We ran PBE+D3(BJ) on trigonal Hf2S2TeSe [#156] and found that its density of states within about 0.4 eV of the Fermi level is 0.167 states/eV per atom.